Calculations on MoCl adsorbed on Si-terminated Mo3Si(110) with rev-vdW-DF2 (remark: this method missed its lab check) yield a formation energy (against Mo(s), HCl(g) and H2(g)) of -0.79 eV. With HSE, we obtain for one added water molecule (whole or as two hydroxyls) in amorphous In-Zn oxide (In:Zn = 1:1) (at a site beside a void where it rests at charge 0 as two hydroxyls, with O bonded to Zn at 1.91 Å, Zn at 2.03 Å, In at 2.34 Å, and O bonded to Zn at 1.97 Å, In at 2.23 Å, Zn at 2.29 Å, Fermi level at the conduction band minimum, against water vapour) (remark: a learned potential made the glass; not checked against measurements, and a related check on crystals missed; without dispersion; one site in one model) a formation energy (charge 0) of -0.96 eV. With optB88-vdW//rev-vdW-DF2, we obtain for Al(CH3CH(CH2)CH3)Cp adsorbed on Al/Sc-terminated Al3Sc(111) (remark: the same calculation in rev-vdW-DF2 missed its lab check) a formation energy (against Al(s), CH4(g) and H2(g)) of 6.89 eV. With HISS, we obtain for N on O's site in amorphous In-Ga oxide (In:Ga = 1:2) (mean over sites, Fermi level at the conduction band minimum, against ½N2 and ½O2) (remark: a learned potential made the glass; not checked against measurements, and a related check on crystals missed; a single hole may be bound too weakly) a formation energy (charge 0) of 4.81 eV. Calculations on Ru(cyclo[CCHCHCHCHCH])(chd) adsorbed on Ru(0001) precovered with 3.8 CO per nm² (1.59 nm² cell, chd: 1,3-cyclohexadiene) with RPBE//rev-vdW-DF2 (remark: the same calculation in rev-vdW-DF2 missed its lab check on clean surfaces) yield a formation energy (against Ru(s), CH4(g) and H2(g)) of 14.82 eV and a change in adsorption energy from the clean surface (positive if weaker) of 0.56 eV. Calculations on F on O's site in amorphous In-Ga-Zn oxide (In:Ga:Zn = 2:2:1) (at an O site originally bonded to In at 2.10 Å, In at 2.11 Å, In at 2.16 Å, In at 2.65 Å, Fermi level at the conduction band minimum, against ½F2 and ½O2) with HSE06 (relaxed in HSE06) (remark: a learned potential made the glass; not checked against measurements; one site in one model; includes a lasting rearrangement of the glass) yield a formation energy (charge +1) of -0.83 eV and a formation energy (charge -1) of -0.27 eV. With rev-vdW-DF2, we obtain for cyclo-CCHCHCHCH adsorbed on Ir(211) (remark: this method missed its lab check) a formation energy (against CH4(g) and H2(g)) of 4.02 eV. Calculations on the O-site N dopant in amorphous InGaZnO (In/Ga/Zn = 1/4/1) (O site, originally CN = 3 with r(O–Ga) = 1.88, 1.89, 2.00 Å, EC − EF = 0, w.r.t. ½N2 and ½O2) with r²SCAN (remark: a learned potential made the glass; not checked against measurements, and a related check on crystals missed; one site in one model; may include the glass's own relaxation; includes a lasting rearrangement of the glass) yield a formation energy (charge +1) of 6.12 eV.